DFT results

| crystal | method | distance between the Pt and F atoms of the reacting bond in the first reactant [angstrom] | Mayer bond order of the first reactant's reacting platinum–fluorine bond | Hirshfeld charge q_Pt in reactant 1 [e] | length of the aluminum–hydrogen bond that reacts in the second reactant [angstrom] | Mayer bond order of the reacting Al-H bond in the second reactant | Hirshfeld charge on Al in the second reactant [e] |
|---|---|---|---|---|---|---|---|
| gas-phase ligand exchange between PtF6 and AlH(CH3)2 to form PtHF5 and Al(CH3)2F | ωB97X-D3(BJ) | 1.82 | 0.93 | 1.05 | 1.59 | 0.94 | 0.55 |